Calculated properties

Formula & Symmetry & System & Functional & Remark & Result \\
\hline
AlGa7As8 & F-43m & Y_Ga center, ordered alloy, 24g site, 4 As nearest neighbours at a mean 2.46 Å, under the growth conditions most favourable to the defect, Δμ_Y = -2.73 eV, Δμ_Ga = 0 eV & r²SCAN with HSE06 band edges & not checked against measurements & formation energy in the 0 charge state with the Fermi level at the valence band maximum 2.33 eV; formation energy with the Fermi level at midgap 2.33 eV \\
ZrHfO4 & P21 & Sr_Hf center, ordered alloy, at the chemical-potential limit that minimizes the defect formation energy, μ_Sr = -5.72 eV and μ_Hf = -9.21 eV referenced to the elements & r²SCAN with HSE06 band edges & not checked against measurements & formation energy in the 0 charge state with the Fermi level at the valence band maximum 4.17 eV; formation energy in the -2 charge state with the Fermi level at the valence band maximum 6.44 eV; formation energy with the Fermi level at midgap 0.73 eV \\
AlInP2 & P-4m2 & Mg_In center, at the chemical-potential limit giving the lowest formation energy, Δμ(Mg) = -1.25 eV, Δμ(In) = -0.57 eV (elemental references) & r²SCAN with HSE06 band edges & not checked against measurements & formation energy in the +1 charge state with the Fermi level at the valence band maximum 1.82 eV; formation energy in the 0 charge state with the Fermi level at the valence band maximum 1.39 eV; formation energy in the -1 charge state with the Fermi level at the valence band maximum 1.46 eV; formation energy with the Fermi level at midgap 0.32 eV \\
rhombohedral AlLaO3 & - & Ag_Al center, each chemical potential set to the energy per atom of the pure element & HSE & not checked against measurements & formation energy in the -2 charge state with the Fermi level at the valence band maximum 16.10 eV \\
rhombohedral MoS2 & - & Ag_Mo center, at the chemical-potential limit giving the lowest formation energy, Δμ(Ag) = -0.12 eV, Δμ(Mo) = -2.82 eV (elemental references) & r²SCAN+rVV10 with HSE06 band edges & a lower state may be missing; an unsure finite-size correction; not checked against measurements & formation energy in the -3 charge state with the Fermi level at the valence band maximum 7.56 eV \\
luzonite AlGa3As4 & P-43m & Ni_Al center, ordered alloy, at the chemical-potential limit that minimizes the defect formation energy, μ_Ni = -0.36 eV and μ_Al = -1.02 eV referenced to the elements & r²SCAN with HSE06 band edges & not checked against measurements & formation energy in the +2 charge state with the Fermi level at the valence band maximum 2.06 eV; formation energy in the 0 charge state with the Fermi level at the valence band maximum 1.42 eV; formation energy in the -1 charge state with the Fermi level at the valence band maximum 2.01 eV; formation energy in the -2 charge state with the Fermi level at the valence band maximum 3.39 eV; formation energy in the -3 charge state with the Fermi level at the valence band maximum 5.32 eV; formation energy with the Fermi level at midgap 1.17 eV \\
YAG (Al5Y3O12) & - & Be_Al center, 24d Wyckoff site, 4 O neighbors at an average of 1.77 Å, most favourable growth conditions, Δμ_Be = -4.85 eV and Δμ_Al = -6.85 eV relative to the elemental phases & r²SCAN with HSE06 band edges + a polaron self-interaction correction & not checked against measurements & formation energy in the 0 charge state with the Fermi level at the valence band maximum 1.80 eV \\
BiSbTe3 & P2/m & Ge_Te center, ordered alloy, 2n, first shell of 1 Sb plus 2 Bi averaging 3.04 Å, optimal growth conditions for this defect, elemental-referenced chemical potentials 0 eV for Ge and -0.22 eV for Te & r²SCAN+rVV10 with HSE06 band edges & an unsure finite-size correction; not checked against measurements & formation energy in the 0 charge state with the Fermi level at the valence band maximum 1.64 eV; formation energy in the -2 charge state with the Fermi level at the valence band maximum 1.82 eV; formation energy with the Fermi level at midgap 1.21 eV \\
ZnMgSe2 & P-4m2 & W_Zn center, ordered alloy, at the chemical-potential limit that minimizes the defect formation energy, μ_W = 0 eV and μ_Zn = -0.74 eV referenced to the elements & r²SCAN+rVV10 with HSE06 band edges & not checked against measurements & formation energy in the +2 charge state with the Fermi level at the valence band maximum 0.59 eV; formation energy in the +1 charge state with the Fermi level at the valence band maximum 2.01 eV; formation energy in the 0 charge state with the Fermi level at the valence band maximum 4.15 eV; formation energy in the -1 charge state with the Fermi level at the valence band maximum 6.85 eV; formation energy in the -2 charge state with the Fermi level at the valence band maximum 10.10 eV; formation energy with the Fermi level at midgap 3.48 eV \\
Al3InAs4 & P-43m & Si_Al center, ordered alloy, at the chemical-potential limit that minimizes the defect formation energy, μ_Si = -0.16 eV and μ_Al = -1.16 eV referenced to the elements & r²SCAN with HSE06 band edges & not checked against measurements & formation energy in the +1 charge state with the Fermi level at the valence band maximum -0.59 eV; formation energy in the 0 charge state with the Fermi level at the valence band maximum 1.48 eV; formation energy in the -1 charge state with the Fermi level at the valence band maximum 3.46 eV; formation energy with the Fermi level at midgap 0.49 eV \\
Al7InN8 & Cm & Ba_Al center, ordered alloy, Wyckoff position 2a, coordinated by 4 N at an average distance of 1.91 Å, chemical potentials referenced to the elemental phases & HSE & not checked against measurements & formation energy in the +2 charge state with the Fermi level at the valence band maximum 5.72 eV; formation energy in the 0 charge state with the Fermi level at the valence band maximum 6.67 eV; formation energy in the -1 charge state with the Fermi level at the valence band maximum 8.03 eV \\
tetragonal PbTiO3 & P4mm & interstitial Cl, with the pure elements as reservoirs & HSE & a lower state may be missing; the guest may have taken a host atom's site; not checked against measurements & formation energy in the +3 charge state with the Fermi level at the valence band maximum 1.80 eV \\
Al7BN8 & Cm & Ti_i center, ordered alloy, elemental reference states for all atomic chemical potentials & HSE & a lower state may be missing; a hybrid suits this metal reservoir poorly; not checked against measurements & formation energy in the +4 charge state with the Fermi level at the valence band maximum -6.55 eV; formation energy in the 0 charge state with the Fermi level at the valence band maximum 2.52 eV; formation energy in the -2 charge state with the Fermi level at the valence band maximum 9.77 eV \\
β-Si3N4 & - & Gd_Si center, each chemical potential set to the energy per atom of the pure element & HSE & the guest's 4f shell is frozen; not checked against measurements & formation energy in the -3 charge state with the Fermi level at the valence band maximum 16.45 eV \\
Al7ScN8 & Cm & Bi_Sc center, ordered alloy, at the chemical-potential limit that minimizes the defect formation energy, μ_Bi = 0 eV and μ_Sc = -3.33 eV referenced to the elements & r²SCAN with HSE06 band edges & the host itself is unstable; the chemical potentials are unsure; an unsure finite-size correction; not checked against measurements & formation energy in the -4 charge state with the Fermi level at the valence band maximum 26.23 eV \\
Al8SbAs7 & F-43m & Cu_i center, ordered alloy, under the most favorable growth conditions for the defect, Δμ_Cu = -0.09 eV relative to the elemental phase & r²SCAN with HSE06 band edges & a lower state may be missing; not checked against measurements & formation energy in the +1 charge state with the Fermi level at the valence band maximum 0.50 eV; formation energy in the -1 charge state with the Fermi level at the valence band maximum 3.91 eV; formation energy with the Fermi level at midgap 1.33 eV \\
galena (PbS) & Fm-3m & As_Pb center, at the chemical-potential limit giving the lowest formation energy, Δμ(As) = 0 eV, Δμ(Pb) = -1 eV (elemental references) & r²SCAN+rVV10 with HSE06 band edges & not checked against measurements & formation energy in the +1 charge state with the Fermi level at the valence band maximum 0.27 eV; formation energy in the -1 charge state with the Fermi level at the valence band maximum 2.23 eV; formation energy with the Fermi level at midgap 0.68 eV \\
rhombohedral Bi2Te3 & R-3m & Nb_Bi center, at the chemical-potential limit giving the lowest formation energy, Δμ(Nb) = -0.74 eV, Δμ(Bi) = 0 eV (elemental references) & r²SCAN+rVV10 with HSE06 band edges & not checked against measurements & formation energy in the +2 charge state with the Fermi level at the valence band maximum 0.23 eV; formation energy in the +1 charge state with the Fermi level at the valence band maximum 0.58 eV; formation energy in the 0 charge state with the Fermi level at the valence band maximum 1.06 eV; formation energy in the -1 charge state with the Fermi level at the valence band maximum 1.85 eV; formation energy with the Fermi level at midgap 1.00 eV \\
tetragonal perovskite TiBaO3 & - & Na_Ti center, at the chemical-potential limit giving the lowest formation energy, Δμ(Na) = -1.91 eV, Δμ(Ti) = -8.88 eV (elemental references) & r²SCAN with HSE06 band edges & the perfect host is probably unstable at 0 K; not checked against measurements & formation energy in the +1 charge state with the Fermi level at the valence band maximum 3.02 eV; formation energy in the -1 charge state with the Fermi level at the valence band maximum 4.06 eV \\
Dy2O3 & Ia-3 & Al_Dy center, at the 8a Wyckoff position, CN = 6 (O), d_avg = 2.28 Å, growth conditions most favourable for incorporation, Δμ(Al) = -6.92 eV, Δμ(Dy) = -7.83 eV, zero = pure element & r²SCAN with HSE06 band edges & the guest's 4f shell is frozen; not checked against measurements & formation energy in the 0 charge state with the Fermi level at the valence band maximum 2.12 eV; formation energy with the Fermi level at midgap 2.12 eV \\
zircon-type ZrSiO4 & - & Ti_i center, under the most favourable growth conditions for the dopant, Δμ_Ti = -1.25 eV relative to the elemental phase & r²SCAN with HSE06 band edges & a lower state may be missing; an unsure finite-size correction; not checked against measurements & formation energy in the +4 charge state with the Fermi level at the valence band maximum -9.71 eV; formation energy in the +3 charge state with the Fermi level at the valence band maximum -7.56 eV; formation energy with the Fermi level at midgap 2.11 eV \\
rhombohedral Bi2Se3 & R-3m & P on Se's site, on the 6c site with 3 Bi neighbours at a mean 2.85 Å, with the pure elements as reservoirs & HSE & an unsure finite-size correction; not checked against measurements & formation energy in the +5 charge state with the Fermi level at the valence band maximum 0.18 eV \\
AlGa3P4 & P-43m & Zn_i center, ordered alloy, elemental reference states for all atomic chemical potentials & HSE & a lower state may be missing; the guest may have taken a host atom's site; not checked against measurements & formation energy in the 0 charge state with the Fermi level at the valence band maximum 2.94 eV \\
quartz-type GeO2 & - & Ga_Ge center, each chemical potential set to the energy per atom of the pure element & HSE & not converged with the cell's size; not checked against measurements & formation energy in the +3 charge state with the Fermi level at the valence band maximum -1.97 eV \\
Zn4SeS3 & P-43m & Cu_i center, ordered alloy, under the most favorable growth conditions for the defect, Δμ_Cu = 0 eV relative to the elemental phase & r²SCAN with HSE06 band edges & a lower state may be missing; the defect may not keep this charge in a larger cell; not checked against measurements & formation energy in the +2 charge state with the Fermi level at the valence band maximum 0.65 eV \\
GaAl3P4 & P-43m & Be on Al's site, an ordered alloy, in the growth that favours it most, with chemical potentials relative to the elements of -0.23 eV for Be and -1.01 eV for Al & r²SCAN with HSE06 band edges & not checked against measurements & formation energy in the +1 charge state with the Fermi level at the valence band maximum 1.58 eV; formation energy in the -1 charge state with the Fermi level at the valence band maximum 1.46 eV; formation energy with the Fermi level at midgap 0.31 eV \\
Zn7MgSe8 & F-43m & Mn_Zn center, ordered alloy, 4b site with 4 Se nearest neighbors at an average distance of 2.47 Å, under the growth conditions most favorable for the defect, Δμ_Mn = -1.87 eV and Δμ_Zn = -1.55 eV relative to the elemental phases & r²SCAN with HSE06 band edges & not checked against measurements & formation energy in the 0 charge state with the Fermi level at the valence band maximum 0.08 eV; formation energy with the Fermi level at midgap 0.08 eV \\
α-GeTe & - & Pt_i center, under the most favourable growth conditions for the dopant, Δμ_Pt = -1.45 eV relative to the elemental phase & r²SCAN+rVV10 with HSE06 band edges & a lower state may be missing; the defect may not keep this charge in a larger cell; not checked against measurements & formation energy in the +2 charge state with the Fermi level at the valence band maximum 2.25 eV; formation energy in the +1 charge state with the Fermi level at the valence band maximum 2.15 eV \\
zinc-blende AlP & - & Cu_Al center, at the chemical-potential limit giving the lowest formation energy, Δμ(Cu) = -0.08 eV, Δμ(Al) = -1.28 eV (elemental references) & r²SCAN with HSE06 band edges & not checked against measurements & formation energy in the 0 charge state with the Fermi level at the valence band maximum 1.92 eV; formation energy in the -2 charge state with the Fermi level at the valence band maximum 4.36 eV \\
Al7GaN8 & Cm & Sr_Al center, ordered alloy, 2a site coordinated by 4 N at an average distance of 1.90 Å, under the growth conditions most favorable for this defect, Δμ_Sr = -1.28 eV and Δμ_Al = -2.23 eV relative to the elemental phases & r²SCAN with HSE06 band edges + a polaron self-interaction correction & not converged with the cell's size; not checked against measurements & formation energy in the 0 charge state with the Fermi level at the valence band maximum 4.87 eV \\
zinc-blende ZnS & - & Ta_i center, under the most favourable growth conditions for the dopant, Δμ_Ta = -0.25 eV relative to the elemental phase & r²SCAN with HSE06 band edges & a lower state may be missing; an unsure finite-size correction; not checked against measurements & formation energy in the +5 charge state with the Fermi level at the valence band maximum -0.02 eV; formation energy in the +4 charge state with the Fermi level at the valence band maximum 0.13 eV; formation energy in the +3 charge state with the Fermi level at the valence band maximum 0.33 eV \\
monoclinic HfO2 & - & P_O center, Wyckoff 4e, first shell of 3 Hf + 1 O, mean neighbour distance 2.19 Å, at the chemical-potential limit most favourable to the defect (P: -0.16 eV, O: -4.35 eV, zero = pure element) & r²SCAN with HSE06 band edges & not checked against measurements & formation energy in the -3 charge state with the Fermi level at the valence band maximum 18.94 eV \\